DFT results

intermetallic FePd9Ag2 (space group P4/mmm), neutral Fe on the Ag site, 24-atom supercell, elemental reference states by PBEsol → formation enthalpy -0.13 eV
intermetallic La2Ir3PtSn4 (space group P-4m2), neutral Ir-site vacancy (5-fold site), 30-atom supercell, elemental reference states by PET-MAD-S 1.6 (machine-learned potential) → formation enthalpy 0.57 eV
CaH2CdO2Cl2 (space group P3m1), neutral H-site vacancy (site 2 of 2), 32-atom supercell, elemental reference states by r²SCAN → formation enthalpy 2.94 eV
In2GaAlP4 (indium gallium aluminum phosphide) (space group Pm), neutral P self-interstitial, 32-atom supercell, elemental reference states by r²SCAN+rVV10 → formation enthalpy 3.39 eV
Ta2CN (space group P-3m1), neutral Ta-site vacancy (next to 3 C and 3 N), 32-atom supercell, elemental reference states by vdW-DF3-opt2 (remark: doubtful: it includes the strain energy of another functional's geometry) → formation enthalpy 3.51 eV
cubic Laves phase PuRu2, neutral Ru on the Pu site, 24-site supercell, μ_Ru at the Ru-rich limit by MACE-MPA-0 (machine-learned potential) → formation enthalpy 1.59 eV
SrCa2WN4 (strontium calcium tungsten nitride) (space group Pmn21), neutral N-site vacancy (site 1 of 3), 32-atom supercell, elemental reference states by HSE06 (remark: doubtful: it includes the strain energy of another functional's geometry) → formation enthalpy 3.35 eV
Ca2SnBiO6 (calcium tin bismuth oxide) (space group R3), neutral Bi on the Ca site (site 2 of 2), 30-atom supercell, elemental reference states by PBEsol → formation enthalpy 3.42 eV